Computed values

Rb3ScCr2S6 [C2/m] was studied in r2SCAN, where its quadrupole coupling size (Cr) equals 0.767 MHz and its highest NQR line (Cr) equals 0.389 MHz.
Ga3Mg6Ba2 [P-62m, hexagonal] was studied in r2SCAN, where its quadrupole coupling size (Ga) equals 10.8 MHz and its highest NQR line (Ga) equals 5.39 MHz.
RhNb2Ta [P4_2/mmc, tetragonal] was studied in r2SCAN, where its quadrupole coupling size (Nb) equals 80.4 MHz, its highest NQR line (Nb) equals 13.3 MHz, its field gradient Vzz (Rh) equals -1.61 ×10²¹ V/m² and its field gradient's asymmetry (Rh) equals 0.19.
Zn5NiSc [P4/mmm, tetragonal] was studied in r2SCAN, where its quadrupole coupling size (Ni) equals 1.43 MHz and its highest NQR line (Ni) equals 0.717 MHz.
Within r²SCAN+rVV10, C8H4N2O2 [P2_1/c, monoclinic] is found to have a quadrupole coupling size (N) of 3.83 MHz and a highest NQR line (N) of 2.92 MHz.
NiCaO3 [R-3c, rhombohedral] was studied in r²SCAN+U, where its quadrupole coupling size (Ni) equals 3.68 MHz, its highest NQR line (Ni) equals 1.84 MHz, its field gradient Vzz (O) equals 15.6 ×10²¹ V/m², its field gradient's asymmetry (O) equals 0.24, its quadrupole coupling size (O) equals 9.68 MHz and its highest NQR line (O) equals 2.87 MHz.
Within r2SCAN, Ir2ZrMg2 [Cmmm, orthorhombic] is found to have a quadrupole coupling size (Zr) of 5.51 MHz and a highest NQR line (Zr) of 1.53 MHz.
Within r2SCAN, CaSbF5 [C2/c, monoclinic] is found to have a quadrupole coupling size (Sb) of 342 MHz and a highest NQR line (Sb) of 95.6 MHz.
KH2SeI [Pmma, orthorhombic] was studied in r²SCAN+rVV10, where its quadrupole coupling size (I) equals 31.6 MHz and its highest NQR line (I) equals 8.88 MHz.
Within r2SCAN, ZrAu6In [C2/m] is found to have a quadrupole coupling size (In) of 118 MHz and a highest NQR line (In) of 19.6 MHz.
Within r2SCAN, CuK2CsO2 [I4/mmm, tetragonal] is found to have a quadrupole coupling size (K) of 8.59 MHz, a highest NQR line (K) of 4.30 MHz, a field gradient Vzz (Cu) of -10.1 ×10²¹ V/m², a field gradient's asymmetry (Cu) of 0.00, a quadrupole coupling size (Cu) of 53.7 MHz and a highest NQR line (Cu) of 26.9 MHz.
MoNbS4 [Pm, monoclinic] was studied in r²SCAN+rVV10, where its quadrupole coupling size (Mo) equals 3.62 MHz and its highest NQR line (Mo) equals 1.08 MHz.
Within r2SCAN, CuPd3Ba2Ge4 [P-4m2, tetragonal] is found to have a quadrupole coupling size (Cu) of 7.08 MHz and a highest NQR line (Cu) of 3.54 MHz.
Within r2SCAN, Al2Ga2Hf3 [Immm, orthorhombic] is found to have a quadrupole coupling size (Al) of 4.95 MHz and a highest NQR line (Al) of 1.45 MHz.
K2VF5 [Immm] was studied in r²SCAN+U, where its quadrupole coupling size (V) equals 9.50 MHz and its highest NQR line (V) equals 2.03 MHz.
Within r2SCAN, CaLaZn4 [Imm2] is found to have a quadrupole coupling size (La) of 37.4 MHz and a highest NQR line (La) of 7.68 MHz.